DFT results

At the a mean-field microkinetic model on RPBE//rev-vdW-DF2 (worse than guessing on published processes) level, Ru thermal ALD process Ru(EtCp)2/O₃ on Ru(10-15) (doses: 10 Pa for 2 s then 100 Pa for 10 s, with 5 s purges) (remark: this model missed its lab check; every site acts as a step edge in the model; the precursor already loosens a ligand as it lands; the model has no sink for the precursor's carbon, so any that stays limits growth; saturation is unsure, as dense layers rebuild the surface; no growth of Ru, with solid RuO2 favoured; that may be false, as this functional puts deposition too far uphill) shows a net Ru gain per ALD cycle at a substrate temperature of 100 °C of 0.00 atoms/nm².